Calculated properties

Within PBEsol ΔSCF on r2SCAN+rVV10 geometries, a C atom (bonded to H and 2 C, and to Si of the surface) of intact adsorbed Pt(MeCp)Me3 on clean NiSi(010) surface (indexed in Pnma with b as the shortest axis) (surface coverage 0.89 nm⁻²) (remark: not checked against measurements; the thin slab distorts; the surface is metastable, as it has a lower form; partly dissociated, with a bond stretched by over 18%; at best metastable, as a reacted form is lower) is found to have a core-level C 1s binding-energy shift (relative to C bonded to H, 2 C and Pt in gaseous Pt(MeCp)Me3, 1.41, 1.43 and 2.33 Å from its heavy neighbours, after adding the adsorbate-free surface's work function) of -1.05 eV.